Q: What does r2SCANh give for CuFeO2 in Cc?
A: The calculated smallest direct gap is 1.43 eV and the volumetric mass density is 5.41 g/cm³.
As measured, CuFeO2 (delafossite, R-3m) has a density of 5.41 g/cm³.

Q: What does DFT-HSE06 give for LiScTe2 in P-3m1?
A: The calculated smallest direct gap is 2.10 eV.

Q: What does DFT-HSE06 give for TlDySe₂ in No. 166 (remark: 4f levels left out)?
A: The calculated smallest direct gap is 2.54 eV.

Q: What does HSEsol give for chalcopyrite silver indium telluride?
A: The calculated smallest direct gap is 0.96 eV, the calculated electronic band gap E_g with SOC included is 0.72 eV, the volumetric mass density is 6.04 g/cm³ and the formation energy with respect to competing phases is -52 meV atom⁻¹.
In the lab, it shows a smallest direct gap of 1.12 eV (300 K, absorption), a band gap of 0.95 eV (300 K, thermal gap) and a density of 6.12 g/cm³ (chalcopyrite, X-ray).

Q: What does DFT-PBE give for RbSrBi in P4/nmm?
A: The calculated smallest direct gap is 0.64 eV.

Q: What does DFT-HSE06 give for ordered P₂Se₀.₅S₂.₅ in No. 20?
A: The calculated smallest direct gap is 2.95 eV.

Q: What does DFT-HSE06 give for Tl₂SeBr₆ in No. 87?
A: The calculated smallest direct gap is 2.62 eV.

Task: estimate the r2SCAN+U result for K₂GeV₃O₁₀ in No. 33.
Answer: calculated smallest direct gap 1.67 eV